DFT results

amorphous SiO2 with 4.1 OH per nm², Ge2H6 adsorbed, 1.45 nm² cell, gas at 10 Pa | transition-state theory on optB88-vdW//r²SCAN+rVV10 (remark: not checked against measurements; one patch of a glass that a learned potential made; the slab has a lower form) | log10(θ) at adsorption-desorption equilibrium for the intact molecule, 250 °C, reactions ignored: -5.5
amorphous Si3N4 with 4.3 NH2 and 4.3 NH per 100 Å² of surface, tricarbonyl(trimethylenemethane)ruthenium adsorbed on a full inhibitor layer of 1,2,4-triazole (bound by triazole + NH2* → C2H2N3* + NH3; 3.4 per nm²), less one molecule per cell,, 1.16 nm² cell, gas at 10 Pa | transition-state theory on HSE06-D3(BJ)//r²SCAN+rVV10 (remark: not checked against measurements; one patch of a glass that a learned potential made; the slab has a lower form; with estimated vibrations) | log10(θ) at adsorption-desorption equilibrium for the intact molecule, 250 °C, reactions ignored: -6.8
clean W(110) surface, bis(tert-butylimido)bis(dimethylamido)molybdenum adsorbed on a full inhibitor layer of ethanol (bound by EtOH → C2H5O* + ½ H2; 6.7 per nm²), less one molecule per cell,, 1.48 nm² cell, gas at 10 Pa | transition-state theory on optB88-vdW//r²SCAN+rVV10 (remark: not checked against measurements; the reference layer relaxed to a lower form; with estimated vibrations) | log10(θ) at adsorption-desorption equilibrium for the intact molecule, 250 °C, reactions ignored: -6.6
a-Al2O3 with a surface OH coverage of 7.2 per nm², bis(tert-butylimido)bis(dimethylamido)molybdenum adsorbed on a full inhibitor layer of acetylacetone (enol) (bound by Hacac + OH* → C5H7O2* + H2O; 3.6 per nm²), 1.11 nm² cell, gas at 10 Pa | transition-state theory on optB88-vdW//r²SCAN+rVV10 (remark: not checked against measurements; crowded by its periodic images; one patch of a glass that a learned potential made; the slab has a lower form; with estimated vibrations) | log10(θ) at adsorption-desorption equilibrium for the intact molecule, 250 °C, reactions ignored: -5.4
clean Ru(0001) surface, tetrakis(dimethylamido)hafnium adsorbed on a full inhibitor layer of hexamethyldisilazane (bound by SiMe3(NHSiMe3) → Si2C6H18N* + ½ H2; 1.9 per nm²), 1.57 nm² cell, gas at 10 Pa | transition-state theory on optB88-vdW//r²SCAN+rVV10 (remark: not checked against measurements; with estimated vibrations) | log10(θ) at adsorption-desorption equilibrium for the intact molecule, 250 °C, reactions ignored: -8.1
clean TiN(100), MoF6 adsorbed on a full inhibitor layer of ethanol (bound by EtOH → C2H5O* + ½ H2; 6.7 per nm²), less one molecule per cell,, 1.78 nm² cell, gas at 10 Pa | transition-state theory on rev-vdW-DF2//r²SCAN+rVV10 (remark: not checked against measurements; with estimated vibrations) | log10(θ) at adsorption-desorption equilibrium for the intact molecule, 400 °C, reactions ignored: 0.0